First-principles data

compound & symmetry & method & result \\
\hline
Pd3Pt3V & P63/m & r²SCAN & formation energy -0.3 eV per atom \\
Cs4MnGe3Br12 & Im-3m & r2SCAN+U+rVV10 & electron density of states mass 1.2 m_e; effective density of conduction states at 300 K 3.2e+19 per cm³; distance to the next conduction band of its spin 0.00 eV; hole mass 0.22 m_e; hole density of states mass 0.21 m_e; effective density of valence states at 300 K 2.4e+18 per cm³ \\